Calculated properties

Formula  Case  Functional  Maximum restoring force on the O atom [eV/Å]  Upward displacement of the O atom at maximum force [Å]  Exit angle relative to the surface normal as the oxygen breaks free [degrees]  E_kin,∥(O) on clearing the surface [eV]  Lattice kinetic energy as the departing O atom clears the slab [eV]  Maximum substrate atom displacement at the moment of O escape [Å]
fluorinated monoclinic HfO2(001) with a bridging-F coverage of 7.6 nm⁻²  recoil ejection of O from the surface, single trajectory, 16.74 eV given to the O 0.21 Å lower than the top atom of the slab (2 O-Hf bonds to the surface), directed 50° off the outward normal along a random unobstructed azimuth, 1.06 nm² lateral cell, 0 K  r2SCAN molecular dynamics  5.32  1.03  70  5.12  0.70  0.30